Formula  Space group  Case  Method  Result
InGeSb  C2/m  -  r²SCAN+rVV10  volume per atom 30.3 Å³/atom
HgNiSe2  I4/mcm, no. 140  -  r²SCAN+rVV10  magnetization M 0.00 μB per atom
Nb2V10Au3Hg  Pmmm, no. 47  (411) surface plane  DFT-PBEsol  electron work function 4.29 eV
Mo7C2  P2_1/c, no. 14  -  DFT-r2SCAN  volume per atom 13.5 Å³/atom
Sr2LaTaO6  P-1  -  DFT-r2SCAN  E_f -3.37 eV atom⁻¹
SnC  P2_1/m, no. 11  -  r²SCAN+rVV10  volume per atom 21.7 Å³/atom
FeScRuO5  C2/m, no. 12  -  r²SCAN+U  ρ 4.58 g cm⁻³; E_compound − E_competing phases 102 meV per atom
SiSe  C2, no. 5  -  r²SCAN+rVV10  volume per atom 23.3 Å³/atom